Calculated properties

| compound | space group | theory | remark | energy of mixing from Y3AlC and La3AlC in the Pm-3m structure [meV/atom] |
|---|---|---|---|---|
| LaY2AlC | P4/mmm | DFT (PBEsol) | doubtful: the cell and its end members may not have kept one structure | 37.98 |
| La3Y3Al2C2 | Fmmm | LAK | doubtful: it includes the strain energy of another functional's geometry | 43.14 |